| compound | space group | method | formation energy [eV per atom] |
|---|---|---|---|
| InGe2S | P-3m1, trigonal | r²SCAN+rVV10 | -0.34 |